Stillinger-Weber (force field) run on Hg4SeSTe2 (Pm) finished: alloy formation enthalpy from the P3m1 parent compounds Hg2SeTe and Hg2STe = -0.020 meV per atom
PBE run on Hg8Se3STe4 (P3m1) (remark: doubtful: it includes the strain energy of another functional's geometry) finished: alloy formation enthalpy from the P3m1 parent compounds Hg2SeTe and Hg2STe = -0.296 meV per atom